BEEF-vdW predicts that PdMg2 (space group I4/mmm) has a computed bandgap energy of 0.0 eV. GGA-PBEsol predicts that In2ZnSe4 (space group P-42m) has a ΔEf of -0.6 eV per atom. HSE06+D3(BJ) predicts that Al4Te4BrClI2 (space group P1) has a ΔEf of -0.8 eV per atom. SevenNet-l3i5 (machine-learned potential) predicts that NiTaTi (space group Fmmm) has a ΔEf of -0.3 eV per atom. r2SCAN meta-GGA gives In3Zr (space group I4/mmm) (-1.2% biaxial strain parallel to (001)) an out-of-plane strain ε⊥ for the (001) orientation of 0.701 %. CAM-B3LYP predicts that AgLi3Si2O6 (space group P21) has a computed bandgap energy of 7.1 eV. GGA-PBEsol predicts that ScLaPS (space group R3m) has a lowest optical-branch frequency at the BZ center (negative for an imaginary mode) of 146.4 cm^-1, a phonon contribution to the basal-plane electrical resistivity at 300 K of 16.30 μΩ cm, a phonon-limited resistivity along the c axis at 300 K of 14.55 μΩ cm, a λ of 0.252 and a 300 K electron mean free path of 10.68 nm. r2SCAN meta-GGA predicts that Sn2Ge2Se3Te (space group Pm) (remark: doubtful: it includes the strain energy of another functional's geometry) has a ΔEf of -0.2 eV per atom. GGA-PBEsol gives TaAgCs2Se4 (space group Fddd) (+2% strain along the [010] axis, no transverse cell relaxation) a lowest optical-branch frequency at the BZ center (negative for an imaginary mode) of 13.54 cm^-1, a mean high-frequency relative permittivity of 4.484 and a mean long-wavelength refractive index of 2.118. GGA-PBEsol predicts that Zn5SeTe4 (space group R3m) has a lowest optical-branch frequency at the BZ center (negative for an imaginary mode) of 30.32 cm^-1. HSE12 gives GaFe (space group Cmcm) (remark: not the ground state; without LO-TO splitting) a highest-frequency Γ mode without LO–TO splitting of 274 cm^-1. sX-LDA gives CdCu (space group P-6m2) (on the lattice of AuCu) a computed bandgap energy of 0.0 eV. r2SCAN+SOC gives CsAgPo (space group P4/nmm) (+1% biaxial strain in the (001) plane) an average volume per atom of 39 Å³ per atom. PET-OMat-S (machine-learned potential) gives AlNiFeTa (space group F-43m) a ΔEf of -0.4 eV per atom. HSE06 hybrid DFT gives PtPd2Nb (space group P4/mmm) a lowest optical-branch frequency at the BZ center (negative for an imaginary mode) of 112.7 cm^-1. r2SCAN meta-GGA predicts that AlAg5 (space group P4/mmm) (uniaxial strain ε = +1.5% along [100]) (remark: without LO-TO splitting) has a highest-frequency Γ mode without LO–TO splitting of 243 cm^-1.